Calculated properties

When Sn2Ge2SeTe3 (Cm) (-3% uniaxial strain parallel to [001]) is calculated with DFT (PBE) (remark: doubtful: the gap is so narrow that the bands may be inverted), the orientationally averaged effective hole mass (harmonic average) is 0.226 mₑ. We ran r2SCAN+D3(BJ)-ATM on the cesium bismuth tantalum chloride Cs4BiTaCl12 (R-3m) (under biaxial strain of -0.5% in the (0001) plane) and found that its orientationally averaged effective hole mass (harmonic average) is 2.609 mₑ, its strain energy is 0.119 meV per atom and its mean in-plane stress σ_∥ (positive = tensile) is -0.121 GPa. When AlLaSi2O7 (C2) is calculated with revPBE (remark: doubtful), the orientationally averaged effective hole mass (harmonic average) is 1.664 mₑ. We ran GFN1-xTB (tight binding) on GeSi11 (Cm) and found that its orientationally averaged effective hole mass (harmonic average) is 0.366 mₑ, its arithmetic mean of the Voigt and Reuss shear moduli is 43.57 GPa, its Hill-averaged Young's modulus is 111.1 GPa, its Poisson's ratio ν_H in the Hill approximation is 0.275 and its hardness (Vickers, empirical estimate) is 6.580 GPa. We ran PBE+D3 on anti-Ruddlesden–Popper Ca4As2O (-1% uniaxial strain parallel to [001]) and found that its orientationally averaged effective hole mass (harmonic average) is 0.397 mₑ. We ran PBE+D3(BJ) on Al5P3As2 (R3m) and found that its orientationally averaged effective hole mass (harmonic average) is 0.309 mₑ. When the strontium hafnium zirconium oxide Sr2HfZrO6 (C2/m) is calculated with DFT (r2SCAN) (remark: doubtful), the orientationally averaged effective hole mass (harmonic average) is 2.183 mₑ. When Ca2PI (R-3m) (-1.2% uniaxial strain parallel to [11-20]) is calculated with PBE+D3(BJ), the orientationally averaged effective hole mass (harmonic average) is 0.661 mₑ, the strain energy is 0.859 meV per atom and the uniaxial tensile stress (negative in compression) is -0.819 GPa. When the tungsten molybdenum telluride W2MoTe6 (P3m1) is calculated with r2SCAN+rVV10, the orientationally averaged effective hole mass (harmonic average) is 1.307 mₑ. We ran DFT (LDA) on TiSiO4 (Cc) (remark: doubtful) and found that its orientationally averaged effective hole mass (harmonic average) is 1.596 mₑ. We ran PBE+D3(BJ) on Sb4SSe3I4 (Pm) and found that its orientationally averaged effective hole mass (harmonic average) is 1.020 mₑ. When Zr3Si5C8 (P3m1) (+1% uniaxial strain parallel to [0001]) is calculated with RPBE, the orientationally averaged effective hole mass (harmonic average) is 0.371 mₑ. When AlCrO2Cl2 (Pmm2) (uniaxial [010] strain of +3%, laterally clamped) is calculated with rev-vdW-DF2 (remark: doubtful), the orientationally averaged effective hole mass (harmonic average) is 1.158 mₑ. We ran r2SCAN+rVV10 on SnPb2GeF8 (P4mm) and found that its orientationally averaged effective hole mass (harmonic average) is 2.993 mₑ. We ran DFT (PBEsol) on ScGa4Al3N8 (Pm) (-3% uniaxial strain along [100]) and found that its orientationally averaged effective hole mass (harmonic average) is 0.683 mₑ, its strain energy is 8.232 meV per atom and its uniaxial tensile stress (negative in compression) is -7.532 GPa. We ran r2SCAN+rVV10 on Sc2Ge2Te5 (P-3m1) and found that its orientationally averaged effective hole mass (harmonic average) is 0.705 mₑ. When the gold lead sulfide Au2PbS3 (Cc) (-0.5% uniaxial strain parallel to [010]) is calculated with DFT (PBE), the orientationally averaged effective hole mass (harmonic average) is 0.392 mₑ. We ran DFT (PBE) on Ge3Si3N8 (Cc) (under biaxial strain of +1% in the (100) plane) (remark: doubtful) and found that its orientationally averaged effective hole mass (harmonic average) is 1.563 mₑ. When CuScF4 (R-3m) is calculated with DFT (PBE) (remark: doubtful), the orientationally averaged effective hole mass (harmonic average) is 5.087 mₑ. We ran DFT (PBE) on Mg2ZrTiO6 (Amm2) (remark: doubtful) and found that its orientationally averaged effective hole mass (harmonic average) is 1.610 mₑ. When o-HfO2 (Pca21) (under biaxial strain of -1.5% in the (001) plane) is calculated with DFT (PBE), the orientationally averaged effective hole mass (harmonic average) is 2.012 mₑ, the strain energy is 7.715 meV per atom and the mean in-plane stress σ_∥ (positive = tensile) is -7.165 GPa. When AgGaSeTe (Cc) (+1.2% biaxial strain in the (001) plane) is calculated with PW91 (remark: doubtful: the gap is so narrow that the bands may be inverted), the orientationally averaged effective hole mass (harmonic average) is 0.085 mₑ. We ran revPBE+D3(BJ) on BeCd2SeTe2 (P3m1) and found that its orientationally averaged effective hole mass (harmonic average) is 0.267 mₑ. When Pb5SSeTe3 (I4mm) is calculated with DFT (PBE), the orientationally averaged effective hole mass (harmonic average) is 0.160 mₑ. When the gallium titanium tantalum oxide GaTiTaO6 (P42nm) (under 7.5 GPa) is calculated with DFT (PBE), the orientationally averaged effective hole mass (harmonic average) is 1.807 mₑ. When the potassium lanthanum titanium oxide KLaTi2O6 (P4/mmm) is calculated with DFT (PBEsol) (remark: doubtful), the orientationally averaged effective hole mass (harmonic average) is 1.185 mₑ. We ran PBE+D3 on Na3OI (Pm-3m) and found that its orientationally averaged effective hole mass (harmonic average) is 1.258 mₑ. We ran GLLB-SC on Zn2STe (P-4m2) (under biaxial strain of -0.75% in the (110) plane) and found that its orientationally averaged effective hole mass (harmonic average) is 0.271 mₑ. When zinc-blende CdTe (F-43m) is calculated with DFT (PBEsol), the orientationally averaged effective hole mass (harmonic average) is 0.140 mₑ. When CdTe (F-43m) is measured, the hole mass is 0.66 m_e (zincblende, 77 K). We ran r2SCAN+D3(BJ)-ATM on the tungsten molybdenum telluride WMoTe4 (P-6m2) (remark: doubtful) and found that its orientationally averaged effective hole mass (harmonic average) is 0.532 mₑ. We ran DFT (LDA) on Ge2SbSe2I3 (Cmcm) and found that its orientationally averaged effective hole mass (harmonic average) is 1.483 mₑ. When the strontium aluminum titanium oxide SrAl2TiO6 (P4/mmm) (at the lattice parameters of SrAl2ZrO6) is calculated with DFT (PBEsol), the orientationally averaged effective hole mass (harmonic average) is 0.625 mₑ.